When Si substituting for Ti at the (011) twin boundary in C54 TiSi2 (substituting on the most compressed Ti site, one antisite atom per 1.13 nm², with a the shortest axis and c the longest) is calculated with r²SCAN (remark: not checked against measurements), the segregation energy relative to a substitutional site in bulk TiSi₂ (negative = favorable segregation) is -0.11 eV.